Calculated properties

Calculations on a neutral La-on-Mg antisite (9-fold site) in Mg4La3Sc (P4/mmm) (32-atom cell) with AM05 yield a mean density of states in a window of roughly ±0.4 eV centred on EF of 1.102 states/eV per atom.
Calculations on Ni substituting for Ru (Ni_Ru) in Sc3Ru2Cu (P4/mmm, #123) (with 12.5% nickel) with r²SCAN+rVV10+SOC yield a mean density of states in a window of roughly ±0.4 eV centred on EF of 0.520 states/eV per atom.